DFT results

At the PBEsol level, Ag1 Au2 Na1 Se2 (C2/m) shows a bulk modulus of 21 GPa. At the HSE12s+SOC level, Ga1 Mo1 Ta1 (I4mm) shows a volume of 16.1 Å³ per atom. At the WC level, Cs1 Lu1 O2 (P6<sub>3</sub>/mmc) shows a calculated smallest direct gap of 2.831 eV. At the r²SCAN level, Al3 La1 (Pmmn) shows a volume of 22.2 Å³ per atom.